Computed values

We ran HISS on the point defect Te_O in monoclinic HfO2 (P21/c, #14) (4-fold Hf-coordinated O site, mean distance 2.20 Å, total magnetic moment 0 μB for q = +6 and 1 μB for q = +5) (remark: it has rearranged away from the named sites; one charge is never the lowest (negative U); an unsure charge correction; such values missed their lab check) and found that its photon energy of vertical emission on electron capture at charge +6, if radiative is 2.37 eV.